DFT results

At the PET-OMAD-S (machine-learned potential) level, Al2MgSe4 in P-42m shows a c44 of 21.79 GPa and a νH of 0.293.

According to DFT-PBEsol, CMo2Si2Sr in P4/mmm has an incompressibility of 156 GPa.

At the DFT-PBEsol level, BaGe2Mn2 in I4/mmm shows a magnetic moment of 0.85 μB/atom.

Experiment gives ZnSe0.5Te0.5 (alloy, F-43m) a band gap of 2.3 eV. At the DFT-HSE06 level, ordered ZnSe0.5Te0.5 in R3m shows a computed bandgap of 1.53 eV.

According to DFT-PBEsol, F8LaLi5 in I-4m2 has a ΔHf of -3.21 eV atom⁻¹.

According to DFT-PBEsol, LaCuO in P4/nmm (on the lattice of LaAuO) (remark: without LO-TO splitting) has a top zone-centre optical mode of 446 cm^-1.

At the SevenNet-0 (machine-learned potential) level, NaMoGa2F6 in Fm-3m shows a volume of 16.2 Å^3/atom.

According to DFT-r2SCAN, CsKLi4Rb2Te4 in I4mm ((001) in-plane biaxial strain of +1.5%, no out-of-plane cell relaxation) has an E_strain of 2.018 meV/atom and a mean biaxial stress (tension positive) of 0.636 GPa.